Simulation summary

compound, space group, system, theory, remark, quadrupole coupling eQVzz/h of ³³S [MHz], net spin on the atom (in its Voronoi cell) [electrons]
monoclinic HfO2, P21/c, "S on O's site, charge +1, spin 1/2, on the O site with 3 Hf at a mean 2.08 Å, about C1 symmetry, nucleus: S with 2 O at 2.35 to 2.58 Å and 4 Hf at 2.43 to 2.89 Å, part of the defect and with the most spin", r2SCAN on HSE06 geometries, this charge is never the stable one, -30.2, 0.528
InGaZnO4, P2/m, "S on O's site, Ga and Zn ordered in rows, charge +1, spin 1/2, on the O site with 2 Ga and 2 Zn at a mean 2.03 Å, about Cs symmetry, nucleus: S with 2 Ga at 2.25 Å and 2 Zn at 2.27 to 2.46 Å, part of the defect and with the most spin", PBEsol on HSE06 geometries, this charge is never the stable one, -16.4, 0.419
diamond cubic Si, Fd-3m, "S on Si's site, charge +1, spin 1/2, about C3v symmetry, nucleus: S with 4 Si at 2.42 to 2.46 Å, part of the defect, 2.45 Å from the atom with the most spin", PBEsol on HSE06 geometries, -, -0.42, 0.050
β-silicon nitride, "P63/m, No. 176", "sulfur on the nitrogen site, charge -2, spin 1/2, on the N site with 3 Si at a mean 1.74 Å, about C1 symmetry, nucleus: S with 2 Si at 2.21 to 2.22 Å, part of the defect, 2.21 Å from the atom with the most spin", PBEsol on HSE06 geometries, this charge is never the stable one, 12.8, 0.133